formula  space group  system  theory  result
LaLiC2O6  C2/c  -  PBEsol+D3(BJ)  computed widest gap near the Fermi level 4.320 eV; computed gap between filled and empty levels 4.320 eV
Ta3V3Rh2  R32  neutral Ta vacancy, 32-atom cell  r²SCAN  mean outward shift of the defect site's first shell of neighbours -0.037 Å; largest shift of a host atom 0.174 Å